First-principles data

ordered Sn0.25Si0.75 in Pmma was studied in r2SCAN meta-GGA, where its electronic DOS in a window of about ±0.2 eV centered on the Fermi energy equals 0.090 states/eV per atom. Bi2 Nb1 Te3 in P-3m1 was studied in DFT (PBEsol) (remark: doubtful), where its electronic DOS in a window of about ±0.2 eV centered on the Fermi energy equals 1.021 states/eV per atom. Al3 Co1 Ni1 Pt1 in P4mm was studied in DFT (PBE), where its electronic DOS in a window of about ±0.2 eV centered on the Fermi energy equals 0.499 states/eV per atom. Within DFT (PBE), Co1 Ni2 Si6 in Immm ((001) in-plane biaxial strain of -0.5%) is found to have an electronic DOS in a window of about ±0.2 eV centered on the Fermi energy of 0.144 states/eV per atom.